- zinc indium gallium oxide (ZnInGaO$_4$) (#160), substitutional erbium impurity at the gallium site (Er$_{\mathrm{Ga}}$), ordered cell, neutral defect: r²SCAN Er displacement from the ideal lattice site 0.04 Å
- SiO$_2$ (amorphous, low density), one Ne atom, lowest-energy solute site in one amorphous cell, centred 3.07 Å from the nearest atom of the solute-free host, minimum solute–host separation r(Ne–O) = 3.08 Å: PBE0-D3(BJ) on r2SCAN+rVV10 geometries (remark: not checked against measurements; the glass is a bond-switching model) gas insertion energy E$_{ins}$ (w.r.t. the free gas, negative for binding) -0.06 eV